First-principles data

Ta₃VO₁₀ (Pm)
functional: SevenNet-l3i5 (machine-learned potential)
remark: without LO-TO splitting
highest Γ-point phonon frequency: 993 cm^-1